DFT results

LiReSbBi in I4/mmm was studied in PW91, where its energy of formation equals 0.3 eV/atom.
Within DFT-r2SCAN, TaNbSi₂C₄ in P3m1 (P3m1 order with 30% unlike pairs) (remark: doubtful: it includes the strain energy of another functional's geometry) is found to have an energy of formation of 0.0 eV/atom.
Within PBE+D3, KHg₃O₂ in Pmma (remark: doubtful: it includes the strain energy of another functional's geometry) is found to have an energy of formation of -0.1 eV/atom.
cubic TlI was studied in rSCAN (remark: doubtful: it includes the strain energy of another functional's geometry), where its energy of formation equals -0.8 eV/atom. In the lab, TlI (Cmcm) shows a formation enthalpy of -123.8 kJ/mol (298 K).